Calculated properties

Compound; Symmetry; Case; Method; Remark; Result
amorphous indium-zinc oxide (1:5 In:Zn); -; O atom (bonded to 2 In and 2 Zn at 1.97 to 2.22 Å), defect-free, melt-quenched sample 3; HSE06 on r2SCAN geometries; "such values missed their lab check; a learned potential made the glass"; quadrupole coupling C_Q of ¹⁷O 3.36 MHz
WF6 adsorbed on bare 4H-SiC(11-20); -; coverage 0.93 per nm², intact; r2SCAN+rVV10; "partly dissociated, with a bond stretched by over 18%; the gap nearly closes, so it's sensitive to the cell and method; at best metastable, as a reacted form is lower in r2SCAN+rVV10"; "shortest bond from adsorbate W to surface C 2.08 Å; shortest bond from adsorbate F to surface Si 1.69 Å; largest change in W-F bond length on adsorption 0.477 Å"
O-adsorbed InP(110) (θ = 8.2 O/nm², initially adsorbate-free surface); -; 1.47 nm² supercell; r2SCAN+rVV10; a rebuilt layer, which a real surface needn't reach; "mean Bader charge (added O bonded to 1 In and 1 P, with at least one of those over 0.6 Å above it) -1.52 e; mean O-P bond length (added O bonded to 1 In and 1 P, with at least one of those over 0.6 Å above it) 1.528 Å; mean O-In bond length (added O bonded to 1 In and 1 P, with at least one of those over 0.6 Å above it) 2.226 Å"
aqueous reaction with reactants Si(CH₃)₃(NHSiF₃) and H₂O and products Si(CH₃)₃(NH₂) and SiF₃(OH); -; 1 mol dm⁻³ in pure water, undissociated forms, no explicit solvent; r2SCAN-D4/SMD//B3LYP-D4; checked against only a few measurements; Gibbs energy of reaction at 25 °C -22.2 kJ/mol
gas-phase dissociative electron attachment e⁻ + TiCpBr2 → TiCpBr + Br⁻; -; -; CCSD(T)//ωB97X-D3(BJ); "not checked against measurements; some of this molecule's thresholds have a large triples correction"; thermochemical threshold energy at 0 K 0.60 eV
c-BN; -; Ce substitutional on B (CeB), growth conditions chosen to minimise the dopant's formation energy, chemical potentials of -2.07 eV (Ce) and -1.16 eV (B) referenced to the elements; r2SCAN with HSE06 band edges; "not converged with the cell's size; not checked against measurements"; "formation energy with Fermi level at valence band top (charge +1) 10.26 eV; formation energy with Fermi level at valence band top (charge 0) 14.17 eV; formation energy with Fermi level in mid gap 13.16 eV"
C54-TiSi₂(001), restructured from the clean surface, after adsorbing 15.3 Br per nm²; -; removal of one surface atom as Ti(g), 1.57 nm² supercell; rev-vdW-DF2//r2SCAN+rVV10; "not checked against measurements; a lower structure may exist; a rebuilt layer, which a real surface needn't reach; an upper bound; r2SCAN+rVV10's magnetism here may be an artefact"; removal energy (at the easiest site found, with any ligands taken from the surface) 7.24 eV
amorphous indium-gallium oxide (1:2 In:Ga); -; "O atom (of a hydroxyl; neighbours Ga at 1.85 Å (which has 4 O), In at 2.15 Å (6 O); H at 0.974 Å; 0.97 Å from the defect) at interstitial H (charge +1; as a hydroxyl; nearest metals Ga at 2.4 Å, In at 2.6 Å, In at 2.7 Å, In at 3.0 Å and Ga at 3.1 Å), convolved with a 1 eV broadening function, energies calibrated on the observed peak of ZnO"; r2SCAN with a full core hole; "not checked against measurements; a learned potential made the glass"; peak cross-section of the O K-edge absorption (the only peak) 1.33 Mb
HCO(a) → CO(a) + H(a) on RuAl(110)-Al/Ru; -; -; rev-vdW-DF2; this method missed its lab check; activation barrier from the adsorbed reactant 0.52 eV
the gas-phase ligand exchange ZrF4 + BCl3 → ZrClF3 + BCl2F; -; -; ωB97M-V//ωB97X-D3(BJ); not checked against measurements; transition-state enthalpy at 298 K (relative to the separated reactants, singlet path, step 2 of 2) -41.8 kJ/mol
β-Si₃N₄(0001) surface terminated with 6.0 NH₂ and 6.0 NH per nm²; -; band of the Si-N stretch of NH2 bonded to Si (3 modes per cell) at the reacting site before the step N-H* + HfCp(NMe2)3 → N-Hf(C5H5)(NMe2)2* + HNMe2, 1.5 nm² surface cell; GGA-PBEsol; such values missed their lab check in r2SCAN+rVV10; harmonic wavenumber (intensity-weighted mean) 827 cm-1
orthorhombic Si₂N₂O; Cmc2₁; N–C complex (NO–CN), charge +1, spin 1/2, about C1 symmetry, nucleus: Si with 1 O at 1.62 Å and 3 N at 1.72 to 1.76 Å, 5.57 Å from the atom with the most spin; HSE; the isotropic part lacks core polarization; "principal ²⁹Si hyperfine value (smallest in size) -6.80 MHz; principal ²⁹Si hyperfine value (middle in size) -6.87 MHz; principal ²⁹Si hyperfine value (largest in size) -9.52 MHz"
P_Ge at a Ge dangling bond with two Ge and one O back-bonds near the Ge(001)/GeO₂ interface; -; d_int = 0.8 Å (in Ge, from interface #1); HSE; "one site in one model; not checked against measurements"; passivation reaction energy (negative if exothermic) exchanging atoms with black P and Ge (Fermi level at mid-gap of Ge) -0.63 eV
reaction RhCp(CO)2* → Rh(CO)2* + (Cp)* on Rh(100); -; -; optB88-vdW//rev-vdW-DF2; "this method puts whole depositions too far uphill; an adsorbate's ring lies on the surface, and has nearly left its metal"; reaction energy (each species adsorbed separately) -0.89 eV
3C-GaP; -; interstitial Au diffusion, path: the lowest for long-range travel, charge -1; GGA-PBEsol; "a rival form or path lies close; not checked against measurements"; "migration volume (positive if pressure raises the barrier) -1.2 Å³; slope of the migration barrier with tensile biaxial strain in the (001) plane (minimum over orientations) -25 meV/%; slope of the migration barrier with tensile biaxial strain in the (001) plane (maximum over orientations) 60 meV/%; slope of the migration barrier with tensile strain under uniaxial stress along [110] (minimum over orientations) -37 meV/%; slope of the migration barrier with tensile strain under uniaxial stress along [110] (maximum over orientations) 72 meV/%"
orthorhombic Al₆Re; Cmcm; Al excess of 0.2 at.%; PBEsol + dilute-defect thermodynamics; the same calculation in r2SCAN missed its lab check on diffusion in compounds; "effective activation energy at 300 °C of diffusion by the Al vacancy, formation plus migration (along a) 2.19 eV; effective activation energy at 300 °C of diffusion by the Al interstitial, formation plus migration (along a) 1.75 eV"
alpha-quartz GeO₂; -; Mg substitutional on Ge (MgGe), charge +2, spin 2, about C1 symmetry, nucleus: O with 2 Ge at 1.75 to 1.76 Å, 5.56 Å from the atom with the most spin; DD-PBE0 on HSE06 geometries; "a lower, rearranged state exists; the ground state is unsure"; "isotropic ¹⁷O hyperfine coupling a -3.71 MHz; axial ¹⁷O hyperfine coupling b (A∥ = a + 2b) -1.05 MHz; quadrupole coupling eQVzz/h of ¹⁷O -7.26 MHz; net spin on the atom (in its Voronoi cell) 0.021 electrons"
cubic ZrN; Fm3̄m; one B atom captured by the Zr monovacancy, B adjacent to 3 N; RPBE on rescaled r2SCAN geometries; not checked against measurements; "binding energy of interstitial B to the vacancy (positive if they attract, without zero-point energy) 1.37 eV; binding energy of interstitial B to the vacancy (positive if they attract, with zero-point energy from r2SCAN) 1.37 eV"
reaction of adsorbed Mo(NH)Br₄ to form adsorbed Mo(HBr)NBr₃ at the molybdenum/nitrogen-terminated (001) face of beta-phase Mo₂N; -; -; harmonic transition-state theory on rev-vdW-DF2; "this method missed its lab check on barriers; no saddle was found on the path"; "log10 of the forward rate constant in s⁻¹ (200 °C) -2.2; log10 of the forward rate constant in s⁻¹ (300 °C) 0.8; log10 of the forward rate constant in s⁻¹ (400 °C) 3.0; log10 of the backward rate constant in s⁻¹ (300 °C) 10.5"
amorphous phase of In-Ga-Zn-O with 2:1:3 cation stoichiometry; -; "Zn atom (neighbours O at 1.97, 1.99 and 2.06 Å; H at 1.63 Å; nearest metal Zn at 2.81 Å; 1.63 Å from the defect) at interstitial H (charge -1; as H on metal; nearest metals Zn at 1.6 Å, Zn at 1.7 Å, Zn at 2.8 Å, Zn at 2.8 Å and Ga at 3.0 Å)"; LAK on r2SCAN geometries; "such values missed their lab check; a learned potential made the glass; usually not the lowest form at this charge"; "quadrupole coupling C_Q of ⁶⁷Zn 15.4 MHz; field-gradient asymmetry η 0.12"
amorphous phase of In-Ga-Zn-O with 2:3:1 cation stoichiometry; -; "In atom (neighbours O at 2.00, 2.11, 2.13, 2.30 and 2.36 Å; nearest metal Ga at 3.03 Å; 2.39 Å from the defect) at an O vacancy (charge +2; the missing O was bonded to 2 In and 2 Ga; nearest metals Ga at 2.2 Å, In at 2.4 Å, In at 2.5 Å, Ga at 3.0 Å and Ga at 3.3 Å)"; r²SCAN; "not checked against measurements; a learned potential made the glass; without the cell's charged background, about 0.2 eV higher per unit of positive charge; with the core hole its sign may differ"; "initial-state In 1s binding-energy shift (relative to its element's mean in the defect-free film) 0.88 eV; initial-state In 1s binding-energy shift (relative to the same atom without the defect) 0.41 eV"
clean Cu(110); -; etch step CHF3(g) → CHF2 (on 2 Cu) + F (on 2 Cu) (CHF3 breaking its C-F bond), 1.08 nm² supercell; r2SCAN+rVV10; -; "zero-point correction to the activation barrier (from the adsorbed state) -0.12 eV; zero-point correction to the transition-state energy (relative to the separated reactants) -0.11 eV; zero-point correction to the adsorption energy before reaction 0.01 eV; zero-point correction to the reaction energy (from the separated reactants to the product) -0.08 eV"
reaction Ti(CH3CH(CH3)O)3(CH3C(CH3)O)* → Ti(CH3CH(CH3)O)3* + CH3C(CH3)O* on Si/Ti-terminated Ti5Si3(0001); -; -; harmonic transition-state theory on RPBE//rev-vdW-DF2; the program warned about an electronic state; "log10 of the forward rate constant in s⁻¹ (200 °C) 13.0; log10 of the forward rate constant in s⁻¹ (300 °C) 13.1; log10 of the forward rate constant in s⁻¹ (400 °C) 13.1; log10 of the backward rate constant in s⁻¹ (300 °C, per site at unit coverages) -4.1"
Mo(PF₃)₆(g) + 2 SiH₃N(CH₃)₂(g) → MoSi₂(s) + 6 PF₃(g) + 2 CH₃NCH₂(g) + 4 H₂(g); -; -; ωB97M(2) with measured sublimation enthalpies and rev-vdW-DF2's formation energy of the solid; the same calculation in ωB97M-V missed its lab check; reaction enthalpy at 298 K 4.05 eV
clean Ge(100)-p(2×2) surface with asymmetric dimers; -; "C atom (bonded to H and 2 C; C-C 1.36 to 1.48 Å) of intact adsorbed Pt(MeCp)Me3, coverage = 0.78/nm2"; HSE06 ΔSCF on r2SCAN+rVV10 geometries; "not checked against measurements; partly dissociated, with a bond stretched by over 18%; at best metastable, as a reacted form is lower; less sure, as electrons probably drifted into a level that the hole pulls down"; core-level C 1s binding-energy shift (relative to C bonded to H, 2 C and Pt in gaseous Pt(MeCp)Me3, 1.43, 1.43 and 2.33 Å from its heavy neighbours) -1.16 eV
YAG (Y3Al5O12); Ia-3d; Be on Al's site, on the 24d site with 4 O neighbours at a mean 1.77 Å; DD-RSH-CAM; this method missed its lab check; "highest stable charge 3 e; lowest stable charge -1 e"
non-polar orthorhombic (Pbcn) HfO2 with Mg on 6.25% of the cation sites and Ta on 12.5% of the cation sites; -; stress-free, one quasi-random Hf26Ta4Mg2O64 cell; GGA-PBEsol; not checked against measurements; "shortest edge of the pseudocubic cell 4.887 Å; middle edge of the pseudocubic cell 5.170 Å; longest edge of the pseudocubic cell 5.675 Å"
polar orthorhombic (Pca21) HfO2 with Sc on 6.25% of the cation sites and P on 6.25% of the cation sites; -; stress-free, one quasi-random Hf28Sc2P2O64 cell; HSE; -; "mean static permittivity (at fixed strain) 24.3; static permittivity along the long axis a (at fixed strain) 19.4; static permittivity along b (at fixed strain) 25.0; static permittivity along the polar axis c (at fixed strain) 28.4"
SiMe4 adsorbed on hydroxylated monoclinic HfO2(001), with 7.6 bridging OH per nm²; -; not dissociated, surface concentration 0.95E14 cm-2; HSE06-D3//r2SCAN+rVV10; not checked against measurements; adsorption energy (negative if bound) -0.64 eV
unimolecular gas-phase decomposition of Fe(C₆H₆)(C₄H₆) to Fe(C₄H₆) + C₆H₆; -; ligand: butadiene; PBE0-D3(BJ)//ωB97X-D3(BJ); "not checked against measurements; the double hybrid and the other functionals disagree"; bond dissociation energy at 0 K 1.41 eV
first transition state in the aqueous cleavage of the Si-F bond of Si(OH)3-F by OH⁻; -; "6 further explicit waters, etchant at 1 mol/L, associative path; at this point: Si-O forms and H transfer"; ωB97M-V/SMD//B3LYP-D4; -; "Si-F Wiberg bond order (bond to the leaving group) 0.57; intrinsic atomic orbital charge on the central Si 1.95 e; intrinsic atomic orbital charge on the leaving F -0.62 e; Si-O Wiberg bond order (forming bond) 0.16"
layered hexagonal (held flat) GaN with Zn on 16.7% of the cation sites and Si on 16.7% of the cation sites; -; clamped to the wurtzite phase's (0001) plane at 0% biaxial strain, one quasi-random Ga32Zn8Si8N48 cell; HSE06 on r2SCAN+rVV10 geometries; this method missed its lab check; calculated band gap (counting any defect levels) 2.7 eV